With HSE06, we obtain for dicobalt boride (I4/mcm) a polycrystalline transverse sound velocity of 3.941 km s⁻¹ and a θ_D from elastic constants of 637.2 K.

With PBEsol, we obtain for BaPbZr2O6 (Amm2) a polycrystalline transverse sound velocity of 3.174 km s⁻¹ and a θ_D from elastic constants of 431.7 K.

Calculations on Co2NiAgAl4 (Pmm2) with PBEsol yield a polycrystalline transverse sound velocity of 3.331 km s⁻¹ and a θ_D from elastic constants of 477.6 K.

Calculations on GaBP2 (R3m) with vdW-DF3-opt2 yield a polycrystalline transverse sound velocity of 4.522 km s⁻¹ and a θ_D from elastic constants of 592.4 K.

With PBEsol, we obtain for CaSnSb2O8 (C2/m) (remark: doubtful: it relaxed to a cell whose proportions differ from the given one's by over 8%) a polycrystalline transverse sound velocity of 3.632 km s⁻¹ and a θ_D from elastic constants of 519.4 K.

Calculations on Hf2Co2Pt (P4/mbm) with r²SCAN yield a polycrystalline transverse sound velocity of 2.142 km s⁻¹ and a θ_D from elastic constants of 287.1 K.

With HSE06, we obtain for Co3Pt4Cu (P4/mmm) a polycrystalline transverse sound velocity of 2.032 km s⁻¹ and a θ_D from elastic constants of 281.7 K.

Calculations on Hf2ReMn3 (R-3m) with PBEsol yield a polycrystalline transverse sound velocity of 2.496 km s⁻¹ and a θ_D from elastic constants of 341.3 K.